| compound | space group | case | functional | result |
|---|---|---|---|---|
| CaZn2Sb2 | No. 164 | (10-11)-oriented surface, t_film = 13.6 Å | PBEsol | electron affinity (EA) 3.69 eV |
| Ta4Nb3VC8 | No. 10 | neutral vanadium-on-Nb antisite defect (site 1 of 2), supercell size: 32 atoms | r²SCAN | D(E) averaged from about 0.4 eV below to about 0.4 eV above EF 0.379 states/eV per atom |
| CaZnIn | Pnma | neutral In vacancy, 24-atom cell, from the pure elements | MACE-MPA-0 (machine-learned potential) | formation enthalpy 1.45 eV |
| Po3Bi2 | No. 166 | - | PET-MAD-S 1.6+D3(BJ) (machine-learned potential) | atomic volume 35.9 Å³ per atom |
| La2PtPd | No. 166 | (11-20)-oriented surface, t_film = 6.3 Å | PBEsol | workfunction 3.15 eV |
| NbCoAs | No. 62 | (010)-oriented surface, t_film = 7.4 Å | PBEsol | D(E) averaged from about 0.2 eV below to about 0.2 eV above EF 1.027 states/eV per atom |
| Sc4CSn2 | No. 139 | (001)-oriented surface, t_film = 7.4 Å | r²SCAN | computed smallest direct gap 0.440 eV |
| hexagonal Ti3Sn | - | - | SCAN | D(E) averaged from about 0.4 eV below to about 0.4 eV above EF 1.130 states/eV per atom |
| Pt7Ni | No. 225 | Co_Ni center, 1/4 substitution | r²SCAN | D(E) averaged from about 0.4 eV below to about 0.4 eV above EF 1.175 states/eV per atom; spin polarization near the Fermi level -25.64 %; maximum site-projected spin moment 2.350 Bohr magnetons |
| HfZrAs2S2 | No. 44 | (100)-oriented surface, t_film = 5.3 Å | r²SCAN | computed Eg 0.00 eV |
| Y5Bi4S | No. 87 | (110)-oriented surface, t_film = 20.4 Å | HSE06 | computed Eg 0.00 eV |
| Ni3Zn4 | No. 176 | In_Zn center (next to 9 Ni and 3 Zn), 1/16 substitution | HSE06 | D(E) averaged from about 0.4 eV below to about 0.4 eV above EF 0.313 states/eV per atom |